{"formula": "zinc metasilicate (ZnSiO3)", "sg": "Ibam", "case": "uniaxial [001] strain of +1%", "xc": "AM05", "one-third of the trace of the high-frequency dielectric tensor": 2.672, "n∞ (orientational average)": 1.635, "expt.": "unstrained ZnSiO3 (amorphous): refractive index = 1.65 (at 589 nm)"}
{"formula": "F6HgRb2", "sg": "Fm-3m", "case": "uniaxial [001] strain of +1.6%", "xc": "PBEsol", "total energy per atom referenced to zero strain [meV per atom]": -0.275, "σ (uniaxial, tension positive) [GPa]": -0.187}
{"formula": "NdPb2Pd2", "sg": "I4/mmm", "xc": "PBEsol", "remark": "not the ground state", "maximum spin magnetic moment on a single atom [μ_B]": 3.253}
{"formula": "BiBr2I", "sg": "P6_3/mmc", "xc": "r2SCAN", "calculated bandgap [eV]": 0.00}
{"formula": "K2HgSiSSe3", "sg": "Cm", "xc": "PBEsol", "median ħω of optical transitions [eV]": 4.923}
{"formula": "LaNiGe", "sg": "P63/mmc", "xc": "MGGAC", "near-Fermi-level density of states (DOS, window half-width ≈ 0.2 eV) [states/eV per atom]": 0.999}
{"formula": "CMo3N3Nb", "sg": "P3m1", "case": "+2.4% equibiaxial strain in (0001)", "xc": "SevenNet-0 (machine-learned potential)", "total energy per atom referenced to zero strain [meV per atom]": 18.38, "average of the two in-plane principal stresses (tension taken as positive) [GPa]": 10.70}
{"formula": "I2MgO2Sr2", "sg": "C2/m", "xc": "PBEsol", "direction-averaged hole mass mh (harmonic mean) [m_0]": 1.146, "modulus of rigidity (Hill average) [GPa]": 17.95, "Hill-averaged Young's modulus [GPa]": 45.96, "νH": 0.281, "longitudinal wave velocity of the polycrystalline aggregate [km s⁻¹]": 3.515}
{"formula": "Al5GaP6", "sg": "P31m", "xc": "AM05", "calculated bandgap [eV]": 1.66}
{"formula": "Pt2S3Se3Sn", "sg": "P3m1", "xc": "v2-sregTM", "electron band mass [m_0]": 0.53}
{"formula": "C12H8N2Te4", "sg": "P-1", "case": "+1% biaxial strain in the (001) plane", "xc": "r2SCAN+D3(BJ)", "lattice parameter along the a axis [angstrom]": 3.497, "b-axis length [angstrom]": 9.457, "c [angstrom]": 10.52, "ρ [g/cm³]": 3.371, "average nearest-neighbor distance ⟨dNN⟩ [angstrom]": 1.345, "min. Te–1NN distance [angstrom]": 1.704}
{"formula": "Bi6S2Te7", "sg": "C2/m", "case": "-4.5% equibiaxial strain in (100), other strain components zero", "xc": "r2SCAN+D3(BJ)", "total energy per atom referenced to zero strain [meV per atom]": 42.24, "average of the two in-plane principal stresses (tension taken as positive) [GPa]": -5.160}
{"formula": "B4CrTaTi4", "sg": "P3m1", "xc": "GAM", "near-Fermi-level density of states (DOS, window half-width ≈ 0.2 eV) [states/eV per atom]": 0.749, "spin polarization near the Fermi level [%]": -0.64, "maximum spin magnetic moment on a single atom [μ_B]": 1.943}
{"formula": "Br4C4S3", "sg": "P-1", "case": "at a pressure of 2 GPa", "xc": "rVV10", "direction-averaged hole mass mh (harmonic mean) [m_0]": 2.307}
{"formula": "Cu10AlIn", "sg": "P-62m", "xc": "revTPSS", "volume per atom [Å³/atom]": 12.3}
{"formula": "Zn3N2", "sg": "R-3c", "xc": "vdW-DF2", "near-Fermi-level density of states (DOS, window half-width ≈ 0.2 eV) [states/eV per atom]": 0.050}